Compound & Case & Method & Remark & Principal ¹³C hyperfine coupling constant of smallest magnitude [MHz] & Middle principal component of the carbon-13 HFC tensor (ordered by magnitude) [MHz] & ¹³C hyperfine principal value A$_{zz}$ (largest in magnitude) [MHz] & Core contribution to A$_{iso}$(¹³C) [MHz] \\
\hline
4H-SiC & hydrogen–boron complex (H$_{i}$–B$_{C}$), 4H polytype, charge -1, spin 1/2, on the quasi-cubic site of C, about Cs symmetry, nucleus: C with 4 Si at 1.87 to 1.89 Å, 3.44 Å from the atom with the most spin & HSE06 & this charge is never the stable one & 31.3 & 31.6 & 38.2 & -1.68 \\
diamond (C) & chlorine at a substitutional site (Cl$_{C}$), charge +2, spin 1/2, about C3v symmetry, nucleus: C with 4 C at 1.52 to 1.54 Å, 3.67 Å from the atom with the most spin, mean of 3 alike & HSE06 & - & 9.50 & 9.69 & 13.6 & -0.95 \\